When orthorhombic HfVB2 (Pmn2_1, No. 31) (shear strain of +0.75% between the [001] and [010] directions) is calculated with DFT (PBEsol), the mean distance to the closest neighbouring atom is 2.070 Å, the shortest V–neighbor distance in the first coordination shell is 2.239 Å and the longest center-to-vertex distance in the V coordination polyhedron is 2.306 Å.